When Cs2MgBr4 in Pnma is calculated with DD-r²SCANH with spin-orbit coupling, the excess of the least direct gap over the band gap by DD-r2SCANH is 0.00 eV.

When sulvanite-type Cu3NbS4 in P-43m is calculated with DD-r²SCANH with spin-orbit coupling, the excess of the least direct gap over the band gap by DD-r2SCANH is 0.51 eV.

We ran DD-r²SCANH with spin-orbit coupling on Ba2NF in R-3m and found that its excess of the least direct gap over the band gap by DD-r2SCANH is 0.00 eV.

We ran DD-r²SCANH with spin-orbit coupling on tetragonal YPO4 and found that its excess of the least direct gap over the band gap by DD-r2SCANH is 0.16 eV.

We ran DD-r²SCANH with spin-orbit coupling on LiSbO3 in R3c and found that its excess of the least direct gap over the band gap by DD-r2SCANH is 0.11 eV.

We ran DD-r²SCANH with spin-orbit coupling on rhombohedral CaUO4 and found that its excess of the least direct gap over the band gap by DD-r2SCANH is 0.29 eV.

When layered LiRhO2 is calculated with DD-r²SCANH with spin-orbit coupling, the excess of the least direct gap over the band gap by DD-r2SCANH is 0.03 eV.

When Na3LiWO5 in P-1 is calculated with DD-r²SCANH with spin-orbit coupling, the excess of the least direct gap over the band gap by DD-r2SCANH is 0.00 eV.

When defect chalcopyrite CdIn2Se4 is calculated with DD-r²SCANH with spin-orbit coupling, the excess of the least direct gap over the band gap by DD-r2SCANH is 0.00 eV.

We ran DD-r²SCANH with spin-orbit coupling on inverse spinel MgGa2O4 in Imma and found that its excess of the least direct gap over the band gap by DD-r2SCANH is 0.00 eV.

We ran DD-r²SCANH with spin-orbit coupling on KNa(IO3)2 in P21 and found that its excess of the least direct gap over the band gap by DD-r2SCANH is 0.07 eV.

We ran DD-r²SCANH with spin-orbit coupling on CsTaWO6 in Ima2 and found that its excess of the least direct gap over the band gap by DD-r2SCANH is 0.17 eV.

When CsLaZnTe3 in Cmcm is calculated with DD-r²SCANH with spin-orbit coupling, the excess of the least direct gap over the band gap by DD-r2SCANH is 0.03 eV.

We ran DD-r²SCANH with spin-orbit coupling on SrCaSi2P4 in I-4 and found that its excess of the least direct gap over the band gap by DD-r2SCANH is 0.00 eV.

When CuGaSi2As4 in I-4 is calculated with DD-r²SCANH with spin-orbit coupling, the excess of the least direct gap over the band gap by DD-r2SCANH is 0.19 eV.

We ran DD-r²SCANH on monoclinic NiP2 in C2/c and found that its excess of the least direct gap over the band gap by DD-r2SCANH is 0.05 eV.

When Li7BiO6 in R3 is calculated with DD-r²SCANH with spin-orbit coupling, the excess of the least direct gap over the band gap by DD-r2SCANH is 0.09 eV.

When CaYAlO4 in Cmcm is calculated with DD-r²SCANH with spin-orbit coupling, the excess of the least direct gap over the band gap by DD-r2SCANH is 0.00 eV.

We ran DD-r²SCANH on Li5NCl2 in R-3m and found that its excess of the least direct gap over the band gap by DD-r2SCANH is 0.18 eV.

When CaIn2N2 in P63/mmc is calculated with DD-r²SCANH with spin-orbit coupling, the excess of the least direct gap over the band gap by DD-r2SCANH is 0.00 eV.

We ran DD-r²SCANH with spin-orbit coupling on KY2CuS4 in Cmcm and found that its excess of the least direct gap over the band gap by DD-r2SCANH is 0.13 eV.

We ran DD-r²SCANH with spin-orbit coupling on Tl4MoO5 in I4 and found that its excess of the least direct gap over the band gap by DD-r2SCANH is 0.04 eV.

We ran DD-r²SCANH with spin-orbit coupling on FeOCl-type ZrNBr and found that its excess of the least direct gap over the band gap by DD-r2SCANH is 0.00 eV.

We ran DD-r²SCANH with spin-orbit coupling on CsLi2TlCl4 in P-4m2 and found that its excess of the least direct gap over the band gap by DD-r2SCANH is 0.26 eV.